Crystal & Case & Functional & Remark & Result \\
\hline
InAlP2 (P-4m2) with Cd on 6.25% of the In sites (6.8×10²⁰ cm⁻³) & ordered alloy, periodic array of neutral dopants, at the undoped r2SCAN lattice, no spin-orbit coupling & TASK on r²SCAN geometries & not checked against measurements & dopant scattering potential for holes (rms matrix element times cell volume, between states 0.55 Å⁻¹ apart and 0.19 eV from the band edge) 82 eV Å³ \\
ZnTe (F-43m) with N replacing 1.56% of the Te atoms (2.8×10²⁰ cm⁻³) & periodically arranged neutral impurities, cell dimensions from r2SCAN+rVV10 for the undoped crystal, no spin-orbit interaction & LAK on r²SCAN geometries & not checked against measurements & dopant scattering potential for holes (rms matrix element times cell volume, between states 0.45 Å⁻¹ apart and 0.14 eV from the band edge) 7 eV Å³ \\
InSb (F-43m) with Cd on 1.56% of the In sites (2.3×10²⁰ cm⁻³) & periodic array of neutral dopants, at the undoped r2SCAN+rVV10 lattice, no spin-orbit coupling & LAK on r²SCAN geometries & not checked against measurements & dopant scattering potential for holes (rms matrix element times cell volume, between states 0.42 Å⁻¹ apart and 0.18 eV from the band edge) 58 eV Å³ \\